Computed values

DD-PBE0 on HSE06 geometries predicts that the (Ga_Al–V_N) defect complex in 2H-AlN (charge 0, spin 1/2, about C1 symmetry, nucleus: N with 3 Al at 1.86 to 1.88 Å and 1 Ga at 1.97 Å, 1.97 Å from the atom with the most spin) has an isotropic ¹⁴N hyperfine coupling a of 18.7 MHz, an axial ¹⁴N hyperfine coupling b (A∥ = a + 2b) of 2.36 MHz, a quadrupole coupling eQVzz/h of ¹⁴N of 1.05 MHz and a net spin on the atom (in its Voronoi cell) of 0.050 electrons.
HSE gives Os on Zr's site in monoclinic ZrO2 (P21/c) (charge -1, spin 1/2, about C1 symmetry, nucleus: Zr with 7 O at 2.06 to 2.26 Å, 3.19 Å from the atom with the most spin) (remark: hardly checked against measurements for such a metal; the isotropic part is numerically unsure by about 3 MHz; the isotropic part lacks core polarization) an isotropic ⁹¹Zr hyperfine coupling a of -12.5 MHz.
r²SCAN gives F diffusion along the coincidence interface of Rh(111) with N-terminated wurtzite AlN(000-1) (matched at 4:3 surface cells, rotated by 30°, AlN strained by -0.1% and -0.1%) (remark: this method missed its lab check; an idealized interface) a migration barrier of the pair of substitutional F and a vacancy on Rh sites (along [-101]) of 1.54 eV and a migration barrier of the pair of substitutional F and a vacancy on Rh sites (along [1-21]) of 1.54 eV.
r²SCAN predicts that an O atom (bonded to 4 In; 3.61 Å from the defect) at an O vacancy holding one H (charge -1; as H on metal; the missing O was bonded to 4 In; nearest metals In at 1.9 Å, In at 1.9 Å, In at 2.2 Å, In at 2.7 Å and In at 3.9 Å) in amorphous mixed oxide of indium, gallium and zinc in the atomic proportions 4:1:1 (remark: such values missed their lab check; a learned potential made the glass; it may ionize in a larger cell; metals trap two of the electrons, and in HSE06 such forms are almost never as stable as charge +1) has a quadrupole coupling C_Q of ¹⁷O of 1.81 MHz and a field-gradient asymmetry η of 0.69.
harmonic transition-state theory on r²SCAN+rVV10//rev-vdW-DF2 gives MoO₂I₂* → MoO₂I* + I* on Mo(321) already carrying 12.6 × 10¹⁴ NH/cm² (1.11 nm² cell) (remark: the same calculation in rev-vdW-DF2 missed its lab check on clean surfaces' barriers; it may split as it lands; may be too fast, as any rise to the separated fragments isn't counted) a log10 of the forward rate constant in s⁻¹ (200 °C) of 7.4, a log10 of the forward rate constant in s⁻¹ (300 °C) of 8.3 and a log10 of the forward rate constant in s⁻¹ (400 °C) of 9.0.
GGA-PBEsol gives Ta diffusion along the (202̄1)[12̄10] symmetric tilt grain boundary in hcp Ru (remark: the same calculation in r2SCAN missed its lab check) an energy of the substitutional Ta above the most stable state of Ta there of 0.00 eV and an energy of the pair of substitutional Ta and a vacancy on Ru sites above the most stable state of Ta there of 1.38 eV.
HSE gives the (C_O–Si_Al) defect complex in sapphire (Al₂O₃) (in its lowest form at each charge) (remark: the supercell may bias an open shell's anisotropy; not checked against measurements) a slope of the formation energy with tensile biaxial strain in the (001) plane (charge +1, Fermi level at the valence band top) of 39 meV/%, a slope of the formation energy with tensile strain under uniaxial stress along [100] (charge +1, Fermi level at the valence band top, minimum over orientations) of -9 meV/% and a slope of the formation energy with tensile strain under uniaxial stress along [100] (charge +1, Fermi level at the valence band top, maximum over orientations) of 34 meV/%.
HISS gives an O vacancy with added H near the interface of SiO2 on Si(001) (model 3) (0.3 Å into the Si from interface 1) (remark: one site in one model; not checked against measurements) a binding energy (positive if bound) relative to a free H atom (charge 0 before and after) of 1.82 eV, a binding energy (positive if bound) relative to a free H atom (Fermi level at the VBM of Si) of 2.76 eV, a binding energy (positive if bound) relative to a free H atom (Fermi level at mid-gap of Si) of 2.06 eV and a binding energy (positive if bound) relative to a free H atom (Fermi level at the CBM of Si) of 2.10 eV.
RPBE//rev-vdW-DF2 predicts that the reaction AlH(iPr-amd)* → AlH* + iPr-amd* on Al-terminated Ni2Al3(10-11) (iPr-amd: N,N'-diisopropylacetamidinate) (remark: this method puts whole depositions too far uphill) has a reaction energy (each species adsorbed separately) of -0.63 eV.
PBEsol ΔSCF on r²SCAN+rVV10 geometries gives an O atom (bonded to C and Si, and to Si of the surface; O-C 1.49 Å, O-Si 1.85 Å, O-surface Si 1.75 Å) of intact adsorbed Si(OEt)4 on bare (0001) β-Si₃N₄ (coverage 0.67 per nm²) (remark: its lab check passed, but had no case like this; the surface is metastable, as it has a lower form; partly dissociated, with a bond stretched by over 18%) a core-level O 1s binding energy (from the vacuum level of the adsorbate-free surface, calibrated to one measured line) of 539.21 eV.
r²SCAN+rVV10 on rescaled rev-vdW-DF2 geometries predicts that subsurface interstitial O under the N-terminated ε-TaN(101̄1) surface (1.2 O atoms/nm², most stable site up to 2.15 Å deep) (remark: the same calculation in rev-vdW-DF2 missed its lab check on pure metals; metastable, as a structure with a displaced host atom lies lower) has an absorption energy (O taken from gaseous H2O minus H2, negative if exothermic) of 0.10 eV and an energy relative to O on the surface of 2.53 eV.
HSE06 on r²SCAN geometries gives an O atom (bonded to 1 In, 1 Ga and 1 Zn; 3.45 Å from the defect) at interstitial H (charge -1; as a hydroxyl; nearest metals Zn at 2.6 Å, In at 2.7 Å, In at 3.0 Å, In at 3.1 Å and In at 3.1 Å) in amorphous mixed oxide of indium, gallium and zinc in the atomic proportions 2:1:1 (remark: such values missed their lab check; a learned potential made the glass; metals trap two of the electrons, and in HSE06 such forms are almost never as stable as charge +1; includes a lasting rearrangement of the glass) a quadrupole coupling C_Q of ¹⁷O of 5.65 MHz.
HSE06 on r²SCAN geometries predicts that an O atom (bonded to 2 Ga and 1 Zn; 3.27 Å from the defect) at an O vacancy holding two H (charge +2; as one H on metal and a hydroxyl; the missing O was bonded to 3 Ga; nearest metals Ga at 1.8 Å, Ga at 1.8 Å, Ga at 2.5 Å, Ga at 3.3 Å and Ga at 3.4 Å) in a-Ga-Zn-O (cation ratio Ga:Zn = 5:1) (remark: such values missed their lab check; a learned potential made the glass; the sign means little, as η is near 1) has a quadrupole coupling C_Q of ¹⁷O of -3.86 MHz.
GGA-PBEsol predicts that polar orthorhombic (Pca21) HfO2 with Li on 6.25% of the cation sites and compensating vacancies on 4.69% of the O sites (stress-free, one quasi-random Hf30Li2O61 cell, single domain, axis 1 the long one and 3 along the polarization as counted from fluorite) (remark: not checked against measurements; uncertain, as one strain is very soft) has a piezoelectric constant d33 of -2.0 pm/V, a piezoelectric constant d31 of 12.3 pm/V, a piezoelectric constant d32 of -7.7 pm/V, a piezoelectric constant d15 of 16.1 pm/V and a piezoelectric constant d24 of 21.9 pm/V.
PBEsol on HSE06 geometries predicts that the (Sn_Hf–Sn_Hf) defect complex in monoclinic HfO₂ (charge -1, spin 1/2, about C1 symmetry, nucleus: Sn with 6 O at 2.03 to 2.21 Å, part of the defect, 4.0 Å from the atom with the most spin) (remark: this charge is never the stable one) has a net spin on the atom (in its Voronoi cell) of 0.018 electrons.
r²SCAN gives Co on Al's site in rhombohedral LaAlO3 (R-3c) (charge 0) a Bader charge of O (mean over 6 atoms 1.9 Å from the defect's centre) of -1.37 e, a Bader charge of La (mean over 8 atoms 3.3 Å from the defect's centre) of 2.15 e and a Bader charge of Al (mean over 2 atoms 3.8 Å from the defect's centre) of 2.52 e.